Calculated properties

crystal	space group	case	theory	result	expt.
Ga3AlPBi3	No. 38	-	rSCAN	density of states within about 0.2 eV of the Fermi level 0.080 states/eV per atom	-
chalcopyrite CdGeP2	I-42d	-1.5% uniaxial strain along [001], other dimensions held	DD-RSH-CAM	calculated band gap 1.74 eV	unstrained CdGeP2 (chalcopyrite, I-42d): band gap = 1.72 eV (298 K, direct)